Simulation summary

When Sn3Si5Ge8 (space group Cm) (Cm order with 50% unlike pairs) is calculated with revPBE, the computed band gap is 0.00 eV.

When Mg<sub>2</sub>CdZnO<sub>4</sub> (space group P3m1) (+1.2% biaxial strain in the (11-20) plane) is calculated with LDA, the computed band gap is 0.75 eV.

We ran PBE on Hf<sub>3</sub>TiO<sub>8</sub> (space group C222) and found that its computed band gap is 3.00 eV.

We ran GW (G0W0@PBE) on 2H-PbI<sub>2</sub> (space group P-3m1) (+3% biaxial strain in the (0001) plane, other dimensions held) and found that its computed band gap is 3.11 eV. In experiments on unstrained PbI2 (P-3m1), the band gap is 2.53 eV (low temperature, exciton energy plus binding energy, exciton spectroscopy).

When a two-dimensional crystal of GaSe is calculated with PBEsol, the computed band gap is 2.10 eV.

When Hf<sub>2</sub>CoPt<sub>3</sub>Si<sub>4</sub> (space group P-4m2) (+4.5% biaxial strain in the (001) plane) is calculated with PBE, the computed band gap is 0.00 eV.

When InGaAs<sub>2</sub> (space group P3m1) is calculated with PBE0 (remark: doubtful: the run may have ended in a false, metastable or unconverged electronic or spin state), the computed band gap is 0.46 eV. Measurements on Ga0.5In0.5As (alloy, F-43m) find a band gap of 0.72 eV (polycrystal, 300 K, direct, n = 5e16 to 2.5e18 cm-3, photoconductivity).

We ran HSE06@PBE on Au<sub>8</sub>O<sub>3</sub>S (space group P-42m) (-0.8% biaxial strain in the (001) plane) and found that its computed band gap is 1.42 eV.